Computed values

- polar orthorhombic HfO2 in Pca2_1, O_i-Zr_Hf pair, charge -1, spin 1/2, about C1 symmetry, nucleus: Hf with 8 O at 2.06 to 2.48 Å, 2.1 Å from the atom with the most spin: r2SCAN on HSE06 geometries (remark: this charge is never the stable one; the electron may be partly the host's own; the isotropic part lacks core polarization) ¹⁷⁷Hf Fermi contact hyperfine interaction -23.7 MHz, dipolar ¹⁷⁷Hf hyperfine coupling constant T (A∥ = a_iso + 2T) 0.93 MHz
- wet-etch step in which HBr in water breaks the Al-P bond of the AlP cluster model AlCl2(H2O)-PH2, microsolvated by 3 additional H2O, c(preassociated etchant) = 1 mol/L, entering ligand first adds to the metal center: ωB97M-V/C-PCM//B3LYP-D4 (remark: this method missed its lab check; includes the metal's uptake of water; the metal may hold too few waters) Gibbs free energy of the reactant complex relative to the separated reactants at 25 °C 5.3 kJ/mol, ΔG‡ of the first step (H transfer) measured from the separated reactants at 25 °C 23.9 kJ/mol, ΔG_rel of the first intermediate vs. separated reactants, bond still intact, metal without any new group except water, 25 °C -108.8 kJ/mol, ΔG‡(TS2) with respect to the separated reactants for Al–Br bond formation at 25 °C -62.8 kJ/mol, relative free energy of the bond-intact second intermediate bearing a new non-aqua ligand on the metal (25 °C, sum of isolated reactants set to zero) -86.1 kJ/mol, relative Gibbs energy of TS3 (Al-P scission, 25 °C, separated reactants = 0) -80.3 kJ/mol
- interstitial H at the interfaces of SiO2 on both polar surfaces of GaN, N-face (000-1) GaN/SiO2 interface 2, 4.8 Å on the GaN side, bonded to 1 N in charge state +1, to 3 Ga in charge state -1: HSE06 hybrid DFT (remark: one site in one model; this method missed its lab check) (+1/-1) charge transition level above the VBM of amorphous SiO2 3.91 eV
- HfNBr3 adsorbed on the Hf/N-terminated HfN(100) surface: optB88-vdW//rev-vdW-DF2 (remark: the same calculation in rev-vdW-DF2 missed its lab check) formation energy w.r.t. Hf(s) + HBr(g) + NH3(g) + H2(g) -8.97 eV
- the gas-phase abstraction Ta(N(CH3)2)5 + CH3 → Ta(CH3NCH2)(N(CH3)2)4 + CH4: ωB97X-D3(BJ) entropy of reaction at 298 K and 1 bar 6.4 J/(mol K), reaction zero-point energy change ΔE_ZPE 3.0 kJ/mol
- a 2-atom Mg cluster on bare Si(100), with buckled dimers (p(2×2)), lowest form found, unreacted with the surface: HSE06+D3(BJ)//r2SCAN+rVV10 (remark: the same calculation in r2SCAN+rVV10 missed its lab check; may include a change of the surface itself) energy released per atom when isolated adatoms aggregate into the cluster (positive if exothermic) -0.07 eV, E_(N−1) + E1 − EN (adsorbed clusters and isolated adatom) -0.14 eV
- SF6 adsorption on fluorinated bixbyite Y2O3(111), bridging F coverage 3.1 nm⁻², undissociated, 0.52 molecules/nm²: HSE06-D3//r2SCAN+rVV10 (remark: not checked against measurements) energy of adsorption, negative when adsorption is favorable -0.49 eV
- product complex of the gas-phase protolysis Mo(CH2CHCH2)Cp(CO)2 + H2O2 → Mo(OOH)Cp(CO)2 + CH3CHCH2, spin singlet: ωB97X-D3(BJ) ΔS(298 K, 1 bar) relative to separated reactants -161.0 J/(mol K), Hirshfeld charge of the first reactant fragment 0.27 e
- reaction Si2Cl6* → SiCl2SiCl3* + Cl* on Si-terminated CoSi2(111) precovered with 2.7 Me-amd per nm², 1.49 nm² cell, Me-amd: N,N'-dimethylacetamidinate: harmonic transition-state theory on RPBE//rev-vdW-DF2 (remark: the layer has a lower arrangement that the search missed; the barrier may be too low, as DFT didn't follow the whole path; may be too fast, as any rise to the separated fragments isn't counted; the reactant is unbound in this method, so this means little) 200 °C forward rate constant, log10(k/s⁻¹) 9.1, 300 °C forward rate constant, log10(k/s⁻¹) 9.8, 400 °C forward rate constant, log10(k/s⁻¹) 10.3
- Cu in Fm-3m, periodically ordered alloy containing 1 Mg_Cu per 16 Cu lattice sites, neutral Cu15Mg cell with Im-3m symmetry, [110] tension, lateral contraction and shears free to relax: r2SCAN meta-GGA ΔV/V0 at 1% tensile strain 0.3 %, ΔV/V0 at 2.5% tensile strain 0.7 %, ΔV/V0 at 5% tensile strain 1.2 %, ΔV/V0 at 6.2% tensile strain 1.4 %, ΔV/V0 at 7% tensile strain 1.4 %, ΔV/V0 at 7.5% tensile strain 1.4 %
- neutral Hf–O bond hydrolysis in Hf(OH)3–OHf(OH)3 (HfO2 cluster model) in water, hydrolytic cleavage in neat water with 6 additional explicit waters: ωB97M-V/C-PCM//B3LYP-D4 (remark: this method missed its lab check; includes the metal's uptake of water; the metal may hold too few waters; forms with a further bridge, which can be much lower, were left out) Gibbs free energy of the reactant complex relative to the separated reactants at 25 °C -168.3 kJ/mol, free energy barrier to Hf–O bond breaking measured from the isolated reactants at 25 °C -126.5 kJ/mol, relative Gibbs energy of the post-reaction complex (25 °C, separated reactants as zero) -153.8 kJ/mol
- amorphous 3:2:1 indium-gallium-zinc oxide, Ga atom (bonded to 5 O at 1.84 to 2.19 Å), no defects, quench #7: HSE06 on r2SCAN geometries (remark: such values missed their lab check; a learned potential made the glass; the sign means little, as η is near 1) ⁷¹Ga NMR quadrupolar coupling parameter C_Q -18.1 MHz
- α-quartz SiO2 in P3_221, Te_O defect, charge state +1, total spin 1/2, approximate point group C1: r2SCAN on HSE06 geometries spin population summed over all O atoms 0.25 electrons, spin population summed over all Si atoms 0.00 electrons, spin population summed over all Te atoms 0.75 electrons
- B(OH)F-OSi(OH)3 + H3PO4 + H3O⁺ reaction in water (B-O cleavage, borosilicate glass cluster model), with 3 extra water molecules treated explicitly, 1 mol L⁻¹ preassembled etchant, via an associative pathway: ωB97M-V/SMD//B3LYP-D4 (remark: this method missed its lab check) electronic energy of the reactant complex relative to the isolated reactants -51.0 kJ/mol, electronic energy of the B–O bond-forming first transition state with respect to the separated reactants -43.4 kJ/mol, ΔEel(separated reactants → intermediate adduct) -60.6 kJ/mol, electronic energy of TS2 (B-O bond cleavage and H transfer) relative to the separated reactants -15.4 kJ/mol, electronic energy of the post-reaction complex with respect to the separated reactants -40.9 kJ/mol
- rutile SnO2, Ag_Sn defect, net magnetization 1 μB (q = 0), 2 μB (q = -1): HISS (remark: such values missed their lab check) reorganization energy in charge state 0, from the optimized geometry of charge state -1 0.89 eV, S (q = 0, from the q = -1 geometry) 16, effective vibrational quantum ħΩ at charge 0 along the generalized coordinate Q between charge states 0 and -1 48 meV, reorganization energy in charge state -1, from the optimized geometry of charge state 0 1.02 eV, S (q = -1, from the q = 0 geometry) 19, effective vibrational quantum ħΩ at charge -1 along the generalized coordinate Q between charge states 0 and -1 48 meV
- 4H-SiC, defect pair of vanadium at the Si position and Cl at the C position, 4H polytype, charge +1, spin 3/2, on the quasi-cubic site of C and the quasi-cubic site of Si, about Cs symmetry, nucleus: Si with 4 C at 1.85 to 1.93 Å, 2.69 Å from the atom with the most spin: HSE06 hybrid DFT Voronoi atomic spin population ρ 0.016 electrons, PAW-sphere s spin population of the atom 0.003 electrons, d-projected spin magnetization within the atom's PAW sphere 0.006 electrons
- interstitial H in amorphous Sn-Zn oxide (Sn:Zn = 1:2), 154-atom sample no. 2: DD-PBE0 + transition-state theory with r2SCAN prefactors (remark: a learned potential made the glass; the activation energy is too high, to judge by measurements on In-Ga-Zn oxides) diffusion activation energy of the defect (charge state +1, 100–400 °C) 1.24 eV, log10 of the diffusion prefactor in cm²/s (charge +1, 100 to 400 °C) 0.0
- a-In2O3, O atom (bonded to 3 In; to 4 In without the defect; 3.70 Å from the defect) at interstitial H (charge -1; as a hydroxyl; nearest metals In at 2.5 Å, In at 2.6 Å, In at 2.7 Å, In at 2.9 Å and In at 3.0 Å): r2SCAN meta-GGA (remark: such values missed their lab check; a learned potential made the glass; it may ionize in a larger cell; metals trap two of the electrons, and in HSE06 such forms are almost never as stable as charge +1; the sign means little, as η is near 1) oxygen-17 quadrupolar coupling C_Q 3.39 MHz, quadrupolar asymmetry parameter ηQ 0.91
- reaction TiCpCl3* → TiCl3* + (Cp)* on Si-terminated C54-TiSi2(111) precovered with 3.3 (Cp) per nm², 1.82 nm² of surface per periodic cell: optB88-vdW//rev-vdW-DF2 (remark: the same calculation in rev-vdW-DF2 missed its lab check on clean surfaces' barriers; only an estimate, as no saddle converged) forward activation barrier from the adsorbed reactant 2.52 eV, transition-state level on the energy profile, with the gas-phase reactant as zero 1.67 eV
- gaseous Cu(acac)(PMe3), name: (acetylacetonato)(trimethylphosphine)copper: binary-encounter-Bethe (BEB) theory on G0W0 levels//ωB97X-D3(BJ) (remark: not checked against measurements) Maxwellian electron-impact ionization rate coefficient at Te = 2 eV 1.3e-15 m³/s, Maxwellian electron-impact ionization rate coefficient at Te = 3 eV 8.1e-15 m³/s, Maxwellian electron-impact ionization rate coefficient at Te = 5 eV 4.6e-14 m³/s, Maxwellian electron-impact ionization rate coefficient at Te = 10 eV 2.3e-13 m³/s
- amorphous InZnO_x (In/Zn = 1/1), Zn atom (bonded to 4 O at 1.96 to 2.04 Å), no defects, quench #6: r2SCAN meta-GGA (remark: such values missed their lab check; a learned potential made the glass) ⁶⁷Zn C_Q 15.7 MHz, quadrupolar asymmetry parameter ηQ 0.24
- amorphous In-Ga-Zn oxide (In:Ga:Zn = 1:3:6), O atom (bonded to 1 Ga and 3 Zn; 2.94 Å from the defect) at an O vacancy holding two H (charge 0; as two H on metals; the missing O was bonded to 4 Zn; nearest metals Zn at 1.8 Å, Zn at 2.1 Å, Zn at 2.4 Å, Zn at 2.8 Å and Ga at 3.4 Å): r2SCAN meta-GGA (remark: not checked against measurements; a learned potential made the glass; with the core hole its sign may differ) O 1s binding energy shift in the initial-state approximation, relative to the O mean in the pristine film 0.46 eV, O 1s binding energy shift in the initial-state approximation, relative to the same atom without the defect 0.15 eV
- Ta in Im-3m, randomly placed Ni atoms on Ta sites, 12.0 per 100 lattice sites: DFT (PBEsol) N(EF) 1.0 states/(eV atom)
- 6-cation-layer CeO2(111) slab (fluorite, Fm-3m) in vacuum, 1x2 cell, bare film, Hf-doped at 1 Ce sites, cell area 102 Å², dopants in the central layers: one-shot HSE06 on r2SCAN+rVV10 orbitals and geometries (remark: not checked against measurements) solution energy (taking up monoclinic HfO2 and giving off fluorite CeO2) 0.808 eV per Hf
- amorphous InZnO_x (In/Zn = 1/2), Zn atom (bonded to 4 O; 3.47 Å from the defect) at an O vacancy with one H 2.4 Å away (charge -1; as H on metal; the missing O was bonded to 2 In and 2 Zn; the metals nearest to the vacant site are In at 1.8 Å, Zn at 2.2 Å, In at 2.4 Å, Zn at 2.4 Å and Zn at 3.5 Å): HSE06 on r2SCAN geometries (remark: such values missed their lab check; a learned potential made the glass; it may ionize in a larger cell; metals trap two of the electrons, and in HSE06 such forms are almost never as stable as charge +1) ⁶⁷Zn C_Q -23.1 MHz
- the reaction Pt(CH3)2(cod)(g) + 10 NH3(g) → Pt(s) + 10 HCN(g) + 19 H2(g), cod: 1,5-cyclooctadiene: rev-vdW-DF2 (remark: this method missed its lab check, putting depositions too far uphill) reaction energy (electronic) 22.19 eV, Gibbs reaction energy at 200 °C, all gases at 1 bar each 6.40 eV, Gibbs reaction energy at 300 °C, all gases at 1 bar each 4.00 eV, Gibbs reaction energy at 400 °C, all gases at 1 bar each 1.55 eV
- antipolar orthorhombic (Pbca) HfO2 doped with 6.25 cat.% Lu, charge-compensated by oxygen vacancies on 1.56% of the O sites, epitaxially strained to the (111) plane of the polar phase at 0% biaxial strain, in its own lowest-energy orientation, single Hf30Lu2O63 SQS: r2SCAN meta-GGA (remark: not checked against measurements) ΔE relative to the polar Pca2_1 film -11.9 meV per formula unit
- Si-Ge hydrolysis step in acidic wet etching of SiGe (modeled by the Si(GeH3)3-GeH3 cluster) with aqueous H3O⁺, adduct-free direct pathway, 1 M etchant, 3 added explicit waters: r2SCAN-D4/SMD//B3LYP-D4 (remark: this method missed its lab check; the change with temperature is unreliable; probably too high, as the hydronium must stay beside the bond; ωB97M-V's barriers for Ge and SiGe are far above those from measured etch rates) base-10 logarithm of the per-bond Eyring rate in s⁻¹ at 80 °C and an etchant concentration of 1 mol L⁻¹ -16.9, base-10 logarithm of the per-bond Eyring rate in s⁻¹ at 160 °C and an etchant concentration of 1 mol L⁻¹ -13.3
- dissociation of adsorbed NbI5 into adsorbed NbI4 and I on the H-covered, Si-terminated NbSi2(10-12) surface (9.8 H nm⁻²), 1.53 nm² of surface per periodic cell: optB88-vdW//rev-vdW-DF2 (remark: the same calculation in rev-vdW-DF2 missed its lab check on clean surfaces' barriers; the surface itself rearranges; the layer rearranges into a higher form than its reference, and a lower one may exist) forward activation barrier from the adsorbed reactant 0.20 eV, change in apparent activation energy relative to the clean surface, both measured from the gas phase 1.13 eV
- Al2SiO5 (amorphous), reaction Al-O + HCl → Al-Cl + H-O of one molecule with one Al-O bond, attack at the Al of one AlO4 unit, on a typical 1.75 Å bond whose leaving O is linked to 1 Si and 2 Al at 116° and 150° to it: PBE0-D3(BJ) on r2SCAN+rVV10 geometries (remark: the same calculation in r2SCAN+rVV10 missed its lab check on reaction energies; a learned potential made the glass; other bonds change too; the search is unsure in glasses with a metal; the attacked bond doesn't fully break) ΔE_rxn (vs. free molecule + empty glass, negative = favourable) 2.35 eV
- decomposition of surface-bound MoO2 to surface-bound MoO and O on Mo(110) with 7.1 coadsorbed C atoms per nm², 1.12 nm² of surface per periodic cell: RPBE//rev-vdW-DF2 (remark: the surface itself rearranges; the layer has a lower arrangement that the search missed; the search may have missed a lower arrangement of the layer; may include a further rebuilding of the surface) forward activation barrier from the adsorbed reactant 1.26 eV
- a layer of atomic F on the Si/Ti-terminated Ti5Si3(0001) surface, 4.2 F atoms/nm²: rev-vdW-DF2 (remark: this method missed its lab check on pure metals) per-F average adsorption energy relative to gaseous HF minus one-half gaseous H2, negative if exothermic -2.12 eV